{"compound": "NiCu5 (10-10) surface", "space_group": "P-3m1", "system": "8.7 Å slab", "method": "HISS", "magnetization M [μ_B/atom]": 0.16}
{"compound": "TaFeB", "space_group": "P-62m", "method": "PET-OMat-S (machine-learned potential)", "cell volume per atom [Å³/atom]": 11.0}
{"compound": "BiIn3Se6", "space_group": "P21/m", "method": "GGA-PBEsol", "remark": "without LO-TO splitting", "highest phonon wavenumber at q = 0 (without LO–TO splitting) [1/cm]": 215}
{"compound": "YbCuAs2 (100) surface", "space_group": "P4/nmm", "system": "7.8 Å slab", "method": "HSEsol", "electron work function [eV]": 4.63}